r2SCAN with HSE06 band edges gives N on the O site in B8 BaO an acceptor level (0/-) above Ev of 2.13 eV and an acceptor level (0/-) below Ec of 1.68 eV. HSE06 gives Li on Zn's site in CuZn3InS5 in P1 (site 1a at 0.99 0.4 0.79) an acceptor level (0/-) above Ev of 0.14 eV and an acceptor level (0/-) below Ec of 2.04 eV.